1. cubic Ga₂La₅Ru₃ (No. 199), point defect In_Ga, site fraction 1/8: PET-OMat-S (machine-learned potential) substitutional energy 0.47 eV
2. orthorhombic CdO₃Sr₂ (No. 71), neutral point defect V_Sr, cell size N_atoms = 30: PBEsol+U+D3(BJ) computed widest band gap in the vicinity of the Fermi level 1.857 eV, computed electronic gap between occupied and empty levels 0.000 eV